Ge (Fd-3m), substitutional Sb on the Ge site at the (111) extrinsic stacking fault, charge +1, relative to its site in the bulk by PBEsol on rescaled r2SCAN geometries (VASP) (remark: not checked against measurements) => site energy at 1.2 Å from the fault center (cubic stacking) -0.025 eV, segregation energy in a hexagonally stacked layer 2.0 Å from the fault centre -0.052 eV
AlSb (F-43m), In_Al at the (111) intrinsic stacking fault, charge 0, relative to its site in the bulk by HSE06 on r2SCAN geometries (VASP) (remark: not checked against measurements) => site energy ΔE in a hexagonal (h) stacking environment, 0.5 Å from the centre of the planar defect towards the cation-terminated face -0.014 eV, relative defect energy ΔE at a hexagonal (h) site 3.1 Å from the fault mid-plane towards the anion-polar face -0.012 eV
AsGa (F-43m), Zr_Ga at the (111) intrinsic stacking fault, charge +1, relative to its site in the bulk on the polar fault's lower-energy side by r2SCAN (VASP) (remark: not checked against measurements; uncertain by about 0.005 eV from the potential step across the fault) => site energy ΔE in a hexagonal (h) stacking environment, 0.4 Å from the centre of the planar defect towards the cation-terminated face -0.171 eV, relative defect energy ΔE at a hexagonal (h) site 2.9 Å from the fault mid-plane towards the anion-polar face -0.098 eV, site energy ΔE in a cubic stacking environment, 3.7 Å from the centre of the planar defect towards the cation-terminated face -0.088 eV, site energy ΔE in a cubic stacking environment, 10.2 Å from the centre of the planar defect towards the cation-terminated face 0.000 eV
Al (Fm-3m), Hf_Al at the (111) intrinsic stacking fault, relative to its site in the bulk by RPBE on rescaled r2SCAN geometries (VASP) (remark: not checked against measurements; the reference site may not be converged) => segregation energy in a hexagonally stacked layer 1.2 Å from the fault centre -0.136 eV, site energy at 3.5 Å from the fault center (cubic stacking) -0.055 eV